Formula & Symmetry & Case & Theory & Volume [Å³/atom] \\
\hline
LaYLuF3Br6 & Cm & - & PET-MAD-S 1.6+D3(BJ) (machine-learned potential) & 28.7 \\
GeSbSe$_3$ & R-3, #148 & uniaxial strain ε = +0.5% along [1-100] & PET-OMat-S+D3(BJ) (machine-learned potential) & 26.0 \\
intermetallic PtAu$_3$ & C2/m, #12 & - & r2SCAN & 16.9 \\
intermetallic Ti$_6$W$_3$Ni$_2$Pd & Immm, #71 & - & HSEsol & 14.4 \\